Computed values

At the MACE-MPA-0 (machine-learned potential) level, Cd3Zn4S5Se2 in R3m, no. 160 shows a shear modulus (Hill average) of 19.14 GPa, a Young's modulus (Hill average) of 51.24 GPa, an elastic constant C11 of 78.37 GPa, an elastic constant C12 of 39.38 GPa, an elastic constant C13 of 34.21 GPa and an elastic constant C33 of 107.0 GPa.